First-principles data

hexagonal RbCd(CO3)F [#188] was studied in DFT-r2SCAN, where its rms displacement along one axis at 298 K (Rb) equals 0.127 Å, its rms displacement along one axis at 298 K (Cd) equals 0.110 Å, its rms displacement along one axis at 298 K (C) equals 0.099 Å, its rms displacement along one axis at 298 K (O) equals 0.127 Å and its rms displacement along one axis at 298 K (F) equals 0.156 Å.